Simulation summary

## tetragonal IrZnGa4 [I4/mcm]
r²SCAN results
CIE 1976 lightness: 74
a* (CIELAB colour): 8
b* coordinate in CIELAB colour space: 2
CIE 1976 a,b chroma: 8

## alpha-Bi2Mo3O12
r²SCAN results
K_0: 53 GPa

## orthorhombic La6IrAg5 [Cmmm]
r²SCAN results
unscreened Drude plasma energy: 3.51 eV
lowest bare plasma energy over all polarisations: 3.04 eV
lowest plasmon energy: 10.84 eV
solar-weighted absorptance of an optically thick sample: 42 %
luminous transmittance T_lum for a 10 nm thin film: 28 %
width of the photon-energy range with hyperbolic dispersion: 0.00 eV

## Li6AmO6 [R-3m]
r²SCAN results
hole effective mass m_h* in the (001) plane: 22 m₀

## orthorhombic Mg3Pd4Au [Pmmm]
r²SCAN results
4d-projected electron count per Pd site in the occupied bands: 9.6
Pd 4d-band center vs. E_F (occupied states): -2.78 eV
5d-projected electron count per Au site in the occupied bands: 9.8
Au 5d-band center vs. E_F (occupied states): -4.47 eV

## La2CoIr [Amm2]
r²SCAN results
plasma frequency: 2.20 eV
RMS Fermi velocity: 2.54 ×10⁵ m/s
product of electrical resistivity ρ and carrier mean free path λ: 28.2 ×10⁻¹⁶ Ω m²
smallest principal plasma frequency: 1.93 eV
Drude plasma energy (maximum over directions): 2.33 eV
figure of merit ρλ along the optimal transport axis: 25.0 ×10⁻¹⁶ Ω m²

## monoclinic Ba2Am(BO3)2 [C2/m]
r²SCAN results
magnitude of the Am spin magnetic moment with spin-orbit coupling: 5.91 Bohr magnetons
net spin moment with SOC: 6.84 μB per formula unit

## C26H28Cl2CuN4O8 [P-1]
r²SCAN+rVV10 results
average N Bader charge: -1.33 e
average H Bader charge: 0.14 e
average Cu Bader charge: 1.09 e
average C Bader charge: 0.45 e
average O Bader charge: -1.25 e
average Cl Bader charge: -0.66 e

## orthorhombic Rb2FeSnCl6 [Immm]
r²SCAN+U+rVV10 results
nearest-neighbour bond length d(Fe–Cl): 2.46 Å
nearest-neighbour bond length d(Sn–Cl): 2.75 Å
nearest-neighbour bond length d(Rb–Cl): 3.67 Å

## hexagonal Hf6CoAs2 [P-62m]
r²SCAN results
4p-projected electron count per As site in the occupied bands: 3.7
As 4p-band center vs. E_F (occupied states): -4.15 eV

## triclinic C10H24CoN2O16S2 [P-1]
r²SCAN+U+rVV10 results
nitrogen electric field gradient (V_zz): 2.97 ×10²¹ V/m²
η of the EFG at N: 0.60
magnitude of the N quadrupole coupling constant: 1.47 MHz
N NQR frequency ν_NQR (highest line): 1.32 MHz
cobalt electric field gradient (V_zz): 8.60 ×10²¹ V/m²
η of the EFG at Co: 1

## triclinic CaNi2(P2O7)2 [P1]
r²SCAN+U results
calcium electric field gradient (V_zz): 5.17 ×10²¹ V/m²
η of the EFG at Ca: 0.38
magnitude of the Ca quadrupole coupling constant: 5.10 MHz
Ca NQR frequency ν_NQR (highest line): 1.08 MHz

## orthorhombic Ca2Pt3Ge5 [Ibam]
r²SCAN results
unscreened Drude plasma energy: 3.38 eV
lowest bare plasma energy over all polarisations: 3.28 eV
lowest plasmon energy: 16.03 eV
negative of the ratio of the real to the imaginary part of the permittivity at 633 nm: 0.17
solar-weighted absorptance of an optically thick sample: 43 %
luminous transmittance T_lum for a 10 nm thin film: 29 %

## orthorhombic SrAs2 [Pnma]
HSE06 results
calculated electronic band gap: 0.00 eV

## trigonal WMo2Te2Se4 [P3m1]
r²SCAN + SOC results
VB spin splitting: 430 meV
conduction-band spin splitting Δ_c: 16 meV

## tetragonal PtAg6Au [P4/mmm]
r²SCAN results
K_0: 125 GPa

## monoclinic Ru2O5 [C2/c]
r²SCAN results
modulus of elasticity in shear: 97.2 GPa
Young's modulus (Y): 245 GPa
Poisson's ratio ν: 0.26
D_calc: 6.33 g/cc
bulk modulus (K): 169 GPa
universal anisotropy: 1.0

## monoclinic Ba2SrPbSe4 [P2/m]
HSE06 results
calculated smallest direct gap: 2.95 eV
calculated electronic band gap E_g with SOC included: 2.49 eV
calculated lowest direct energy gap with spin–orbit effects: 2.54 eV

## tetragonal V2MoAl [P4/mmm]
r²SCAN results
worst-axis resistivity scaling figure of merit ρ_0 × λ: 15.7 ×10⁻¹⁶ Ω m²

## monoclinic Sr2GeAsN [P21/m]
r²SCAN results
m_e*[010]: 0.13 m₀
electron effective mass at 24° from the normal to the bc plane: 0.45 m₀
electron mass 24° off the c-axis: 1.5 m₀

## triclinic C19H21NO3 [P1]
r²SCAN+rVV10 results
effective electron mass at 7° to the a direction: 2.8 m₀
m_e* (19° from [01−1]): 21 m₀
effective mass of electrons at an angle of 18° to the normal of the ab plane: 37 m₀

## monoclinic Ba3Ti4O9 [C2]
r²SCAN+U results
energy above the ground-state hull: 57 meV atom⁻¹
D_calc: 5.73 g/cc

## monoclinic Nd2Te4O11 [C2/c]
r²SCAN shifted to the HSE06 gap results
n_∞: 2.06
electronic dielectric constant: 4.24
index of refraction at 589 nm: 2.11
static electronic birefringence: 0.220
Δn at 589 nm: 0.246
Abbe number V_d: 27

## tetragonal MgNiGe [I4/mmm]
r²SCAN results
nickel 3d density of states at the Fermi energy per eV per nickel atom: 0.94
germanium 4s density of states at the Fermi energy per eV per germanium atom: 0.017
germanium 4p density of states at the Fermi energy per eV per germanium atom: 0.55